Simulation summary

Within transition-state theory on r²SCAN+rVV10, the reaction Si-O + H2S → Si-SH + H-O of one molecule with one Si-O bond in BPSG with an atomic ratio B:P:Si = 3:2:14 (modeled as Si28B6P4O75) (single 1.62 Å bond picked for low TS energy, attacked Si 4-fold coordinated by O, leaving O 2-fold coordinated by Si, bond angle at that O 144°) (remark: not checked against measurements; the glass is a bond-switching model; no tunnelling or back reaction) is found to have a log10 of the prefactor in s⁻¹ (including the zero-point term, 25 °C) of 13.2, a log10 of the rate constant in s⁻¹ (once the molecule is beside the bond, 400 °C) of 1.5, a log10 of the rate per bond in s⁻¹ (in equilibrium with the gas at 1 bar, 400 °C) of -3.5, a log10 of the prefactor in s⁻¹ (including the zero-point term, 400 °C) of 12.5, a log10 of the rate constant in s⁻¹ (once the molecule is beside the bond, 900 °C) of 6.0 and a log10 of the rate per bond in s⁻¹ (in equilibrium with the gas at 1 bar, 900 °C) of 0.4.

Within transition-state theory on r²SCAN+rVV10, the reaction Si-H + H2 → Si-H + H2 of one molecule with one Si-H bond in hydrogenated amorphous silicon carbonitride (SiCN:H) with 21% H (modelled as Si46N32C26H28) (at one 1.46 Å bond picked for a low product, with the attacked Si bonded to 1 H, 2 N and 1 C, and the leaving H to 1 Si) (remark: not checked against measurements; the glass is a bond-switching model; other bonds change too; no tunnelling or back reaction) is found to have a log10 of the prefactor in s⁻¹ (including the zero-point term, 25 °C) of 9.4, a log10 of the prefactor in s⁻¹ (including the zero-point term, 400 °C) of 9.2 and a log10 of the prefactor in s⁻¹ (including the zero-point term, 900 °C) of 8.9.

Within transition-state theory on r²SCAN+rVV10, the reaction Se-Se + HCl → Se-Cl + H-Se of one molecule with one Se-Se bond in GeSe2 in the amorphous state (at one 2.34 Å bond picked for a low transition state and for a low product, with the attacked Se bonded to 1 Se and 1 Ge, and the leaving Se to 1 Se and 1 Ge at an angle of 101° to the bond) (remark: not checked against measurements; a learned potential made the glass; other bonds change too; the highest of 2 saddles; the attacked bond doesn't fully break; no tunnelling or back reaction) is found to have a log10 of the prefactor in s⁻¹ (including the zero-point term, 25 °C) of 13.5, a log10 of the rate constant in s⁻¹ (once the molecule is beside the bond, 400 °C) of 2.7, a log10 of the prefactor in s⁻¹ (including the zero-point term, 400 °C) of 13.1, a log10 of the rate constant in s⁻¹ (once the molecule is beside the bond, 900 °C) of 7.0 and a log10 of the prefactor in s⁻¹ (including the zero-point term, 900 °C) of 13.0.

The reaction S-S + HBr → S-Br + H-S of one molecule with one S-S bond in GeS2 in the amorphous state (one 2.06 Å bond taken as representative, with the attacked S bonded to 1 S and 1 Ge and the leaving S bonded to 1 S and 1 Ge at an angle of 94° to the bond) was studied in transition-state theory on r²SCAN+rVV10 (remark: not checked against measurements; a learned potential made the glass; no tunnelling or back reaction), where its log10 of the prefactor in s⁻¹ (including the zero-point term, 900 °C) equals 11.9.

Within transition-state theory on r²SCAN+rVV10, the reaction Si-N + H2 → Si-H + H-N of one molecule with one Si-N bond in Si4O5N2 in the amorphous state (d(Si–N) = 1.84 Å, bond selected for a low-lying TS and product, attacked Si bonded to 3 O + 1 N, leaving N 3-fold coordinated by Si, angles 110°, 142° to the bond) (remark: not checked against measurements; a learned potential made the glass; no tunnelling or back reaction) is found to have a log10 of the prefactor in s⁻¹ (including the zero-point term, 25 °C) of 12.2, a log10 of the rate constant in s⁻¹ (once the molecule is beside the bond, 400 °C) of 5.3, a log10 of the rate per bond in s⁻¹ (in equilibrium with the gas at 1 bar, 400 °C) of -3.2, a log10 of the prefactor in s⁻¹ (including the zero-point term, 400 °C) of 12.1, a log10 of the rate constant in s⁻¹ (once the molecule is beside the bond, 900 °C) of 8.1 and a log10 of the rate per bond in s⁻¹ (in equilibrium with the gas at 1 bar, 900 °C) of 1.0.

Within transition-state theory on r²SCAN+rVV10, the reaction P=O + HCl → P(Cl)-OH of one molecule with one P=O bond in PSG with a 1:8 P:Si atomic ratio (modeled as Si32P4O74) (for one 1.45 Å P=O bond giving a low transition state and a low product, where the attacked P has 4 O nearest neighbours and the double-bonded O has 1 P) (remark: not checked against measurements; the glass is a bond-switching model; rough, as the saddle's unstable mode wasn't resolved; a higher saddle may lie on the way; no tunnelling or back reaction) is found to have a log10 of the prefactor in s⁻¹ (including the zero-point term, 900 °C) of 12.6.

The reaction Si-CH3 + CH3OH → Si-OCH3 + CH4 of one molecule with one Si-CH3 bond in hydrogenated amorphous silicon carbide (SiC:H) with 42% H (modelled as Si40C44H60) (at one 1.85 Å bond picked for a low transition state, with the attacked Si bonded to 4 C, and the leaving C to 3 H and 1 Si at angles of 105°, 111° and 116° to the bond) was studied in transition-state theory on r²SCAN+rVV10 (remark: not checked against measurements; the glass is a bond-switching model; no tunnelling or back reaction), where its log10 of the prefactor in s⁻¹ (including the zero-point term, 25 °C) equals 15.2, its log10 of the rate constant in s⁻¹ (once the molecule is beside the bond, 400 °C) equals 2.5, its log10 of the rate per bond in s⁻¹ (in equilibrium with the gas at 1 bar, 400 °C) equals -7.8, its log10 of the prefactor in s⁻¹ (including the zero-point term, 400 °C) equals 13.8, its log10 of the rate constant in s⁻¹ (once the molecule is beside the bond, 900 °C) equals 6.9 and its log10 of the rate per bond in s⁻¹ (in equilibrium with the gas at 1 bar, 900 °C) equals -2.6.

Within transition-state theory on r²SCAN+rVV10, the reaction Si-O + HCl → Si-Cl + H-O of one molecule with one Si-O bond in densified non-crystalline SiO2 (representative scissile bond of 1.63 Å, attacked Si center 4-fold coordinated by O, departing O 2-fold by Si with a bond angle of 124°) (remark: not checked against measurements; the glass is a bond-switching model; the attacked bond doesn't fully break; no tunnelling or back reaction) is found to have a log10 of the prefactor in s⁻¹ (including the zero-point term, 900 °C) of 12.7.

Within transition-state theory on r²SCAN+rVV10, the reaction Si-H + HCl → Si-Cl + H2 of one molecule with one Si-H bond in silicon-rich hydrogenated amorphous silicon nitride (SiN:H) with 13% H (modelled as Si52N56H16) (at one 1.5 Å bond picked for a low transition state and for a low product, with the attacked Si bonded to 1 H, 2 N and 1 Si, and the leaving H to 1 Si) (remark: not checked against measurements; the glass is a bond-switching model; no tunnelling or back reaction) is found to have a log10 of the prefactor in s⁻¹ (including the zero-point term, 25 °C) of 13.5, a log10 of the rate constant in s⁻¹ (once the molecule is beside the bond, 400 °C) of 9.3, a log10 of the rate per bond in s⁻¹ (in equilibrium with the gas at 1 bar, 400 °C) of 4.9, a log10 of the prefactor in s⁻¹ (including the zero-point term, 400 °C) of 13.5, a log10 of the rate constant in s⁻¹ (once the molecule is beside the bond, 900 °C) of 11.2 and a log10 of the rate per bond in s⁻¹ (in equilibrium with the gas at 1 bar, 900 °C) of 5.8.

The reaction Si-CH3 + HBr → Si-Br + CH4 of one molecule with one Si-CH3 bond in organosilicate glass (SiCOH) with one methyl group to each Si (modelled as Si22C22O33H66) (at one 1.84 Å bond picked as typical, with the attacked Si bonded to 3 O and 1 C, and the leaving C to 3 H and 1 Si at angles of 109°, 112° and 112° to the bond) was studied in transition-state theory on r²SCAN+rVV10 (remark: not checked against measurements; the glass is a bond-switching model; no tunnelling or back reaction), where its log10 of the prefactor in s⁻¹ (including the zero-point term, 900 °C) equals 12.5.

The reaction Si-O + H2 → Si-H + H-O of one molecule with one Si-O bond in borosilicate glass with an atomic ratio B:Si = 4:15 (modeled as Si30B8O72) (representative scissile bond of 1.63 Å, attacked Si center 4-fold coordinated by O, departing O 2-fold by Si with a bond angle of 124°) was studied in transition-state theory on r²SCAN+rVV10 (remark: not checked against measurements; the glass is a bond-switching model; no tunnelling or back reaction), where its log10 of the prefactor in s⁻¹ (including the zero-point term, 900 °C) equals 8.5.

Within transition-state theory on r²SCAN+rVV10, the reaction Ti-O + NH3 → Ti-NH2 + H-O of one molecule with one Ti-O bond in amorphous TiSi2O6 (at one 1.82 Å bond picked for a low transition state, with the attacked Ti bonded to 6 O, and the leaving O to 1 Si and 1 Ti at an angle of 140° to the bond) (remark: not checked against measurements; a learned potential made the glass; other bonds change too; includes the molecule's move from another atom, where it may react more easily; the attacked bond doesn't fully break; no tunnelling or back reaction) is found to have a log10 of the prefactor in s⁻¹ (including the zero-point term, 25 °C) of 14.2, a log10 of the prefactor in s⁻¹ (including the zero-point term, 400 °C) of 13.1 and a log10 of the prefactor in s⁻¹ (including the zero-point term, 900 °C) of 12.8.

Within transition-state theory on r²SCAN+rVV10, the reaction Si-O + H2 → Si-H + H-O of one molecule with one Si-O bond in La2Si2O7 in the amorphous state (for a representative 1.61 Å bond between the Si under attack (bound to 4 O) and the leaving-group O (bound to 1 Si and 2 La, at 95° and 139° to the bond)) (remark: not checked against measurements; a learned potential made the glass; other bonds change too; includes the molecule's move from another atom, where it may react more easily; the attacked bond doesn't fully break; no tunnelling or back reaction) is found to have a log10 of the prefactor in s⁻¹ (including the zero-point term, 25 °C) of 13.2, a log10 of the prefactor in s⁻¹ (including the zero-point term, 400 °C) of 12.8 and a log10 of the prefactor in s⁻¹ (including the zero-point term, 900 °C) of 12.7.

The reaction C=C + HBr → C(Br)-CH of one molecule with one C=C bond in amorphous hydrogenated carbon (a-C:H) containing 36 at.% hydrogen (C96H54 model) (at one 1.34 Å bond picked as typical, with the attacked C bonded to 1 H and 2 C, and the double bond's other C to 3 C at angles of 113° and 127° to the bond) was studied in transition-state theory on r²SCAN+rVV10 (remark: not checked against measurements; the glass is a bond-switching model; the highest of 2 saddles; no tunnelling or back reaction), where its log10 of the prefactor in s⁻¹ (including the zero-point term, 25 °C) equals 11.8, its log10 of the prefactor in s⁻¹ (including the zero-point term, 400 °C) equals 12.1 and its log10 of the prefactor in s⁻¹ (including the zero-point term, 900 °C) equals 12.1.

Within transition-state theory on r²SCAN+rVV10, the reaction Si-O + HBr → Si-Br + H-O of one molecule with one Si-O bond in OH-containing amorphous SiO2 (OH/Si molar ratio 1/6, cell composition Si36O75H6) (representative scissile bond of 1.61 Å, attacked Si center 4-fold coordinated by O, departing O 2-fold by Si with a bond angle of 170°) (remark: not checked against measurements; the glass is a bond-switching model; rough, as the saddle's unstable mode wasn't resolved; the attacked bond doesn't fully break; a higher saddle may lie on the way; no tunnelling or back reaction) is found to have a log10 of the prefactor in s⁻¹ (including the zero-point term, 900 °C) of 11.3.

The reaction Zn-O + CH3OH → Zn-OCH3 + H-O of one molecule with one Zn-O bond in Zn2SiO4 in the amorphous state (attack at Zn in 4-fold O coordination, breaking a typical 2.01 Å bond to O, which has 1 Si and 3 Zn nearest neighbors and bond angles of 95°, 123° and 135° with that bond) was studied in transition-state theory on r²SCAN+rVV10 (remark: not checked against measurements; a learned potential made the glass; other bonds change too; includes the molecule's move from another atom, where it may react more easily; no tunnelling or back reaction), where its log10 of the prefactor in s⁻¹ (including the zero-point term, 25 °C) equals 14.6, its log10 of the prefactor in s⁻¹ (including the zero-point term, 400 °C) equals 13.5 and its log10 of the prefactor in s⁻¹ (including the zero-point term, 900 °C) equals 13.1.